L12 FeNi3 (Pm-3m), rhenium on the iron site, 1 in 8 by vdW-DF-cx => density of states N(E) averaged over approximately EF ± 0.4 eV 0.953 states/eV per atom, spin polarization near EF -48.73 %, net spin magnetisation per cell 34.26 μB, largest atomic spin magnetic moment 2.916 μB
RhPtPd6 (P4/mmm), neutral Rh vacancy, 32-atom cell by DFT-PBEsol => density of states N(E) averaged over approximately EF ± 0.4 eV 1.672 states/eV per atom
Hf2NiP (P-1) by BEEF-vdW => density of states N(E) averaged over approximately EF ± 0.4 eV 0.655 states/eV per atom
NbNiO4 (C2/m) by r2SCAN+rVV10 => density of states N(E) averaged over approximately EF ± 0.4 eV 0.367 states/eV per atom